Simulation summary

According to HISS, a threefold-coordinated N with a dangling bond (bonded to two Si and one Ga) near Si₃N₄/Al₀.₂₅Ga₀.₇₅N interfaces on polar Al₀.₂₅Ga₀.₇₅N faces (1.3 Å into the amorphous Si3N4 from interface 1, the metal face, (0001), of Al0.25Ga0.75N against Si3N4, Fermi level at the VBM of Al0.25Ga0.75N, against H2 molecules) (remark: one site in one model; not checked against measurements) has a formation energy of the charge state +1 defect from the hydrogen-passivated site of 0.88 eV and a formation energy of the charge state -1 defect from the hydrogen-passivated site of 3.98 eV.